Formula & Symmetry & Case & Theory & Remark & Average high-frequency dielectric constant & n_avg (long-wavelength limit, mean over directions) \\
\hline
Be1 Na1 Sb1 & P6_3/mmc, no. 194 & - & DFT (LDA) & - & 10.68 & 3.268 \\
N3 P1 Zn2 & Cmc2_1, no. 36 & (010)-plane biaxial strain: -2% & r2SCAN+D4 & - & 4.991 & 2.234 \\
K2 Na1 P1 & Fm-3m, no. 225 & - & DFT-r2SCAN & doubtful & 6.953 & 2.637 \\
ordered NaBeAs0.75P0.25 & I4mm, no. 107 & - & r2SCAN+D3(BJ)-ATM & - & 7.123 & 2.669 \\